Calculated properties

formula & space group & case & lab value & functional & result \\
\hline
CrAl & Fd-3m & +3% biaxial strain in the (110) plane & - & evGW0@r2SCAN & calculated smallest direct gap 0.967 eV \\
Cs$_2$TlCl$_3$ & #71 & on the lattice of Cs2TlBr3 & - & CAM-B3LYP & calculated smallest direct gap 8.005 eV \\
TiGeO4 & I-4m2 & on the lattice of TiVO4 & - & AM05 & calculated smallest direct gap 2.637 eV \\
La$_3$CuGeS$_7$ & #173 & - & band gap 2.57 eV (hexagonal, approximate value) & DFT-PBEsol & calculated smallest direct gap 1.771 eV \\
InScGe$_2$O$_7$ & #5 & - & - & DFT-HSE06 & calculated smallest direct gap 4.748 eV; hole mass (harmonic mean over directions) 1.513 m_e \\
C$_3$H$_5$ClN$_2$S & #14 & - & - & r2SCAN+rVV10 & calculated smallest direct gap 4.318 eV \\
La2AlInO6 & R-3 & - & - & QSGW & calculated smallest direct gap 7.237 eV; median energy of the optical transitions 11.44 eV \\
Zn$_2$SeO & #115 & - & - & DFT-HSE06 & calculated smallest direct gap 1.485 eV; shear modulus (Hill average) 34.05 GPa; Young's modulus (Hill average) 90.94 GPa; elastic constant C11 158.1 GPa; elastic constant C12 65.98 GPa; elastic constant C13 75.69 GPa \\